Computed values

Task: estimate the LAK on r2SCAN geometries result for an O atom (bonded to 3 In and 1 Ga; 3.36 Å from the defect) at an O vacancy holding one H (charge +1; as H on metal; the missing O was bonded to 3 In and 1 Ga; nearest metals Ga at 1.9 Å, In at 2.5 Å, In at 2.5 Å, In at 2.6 Å and Ga at 3.3 Å) in a-InGaZnO4 at a low density of 5.53 g/cm³ (remark: such values missed their lab check; a learned potential made the glass).
Answer: ¹⁷O QCC (C_Q) -1.93 MHz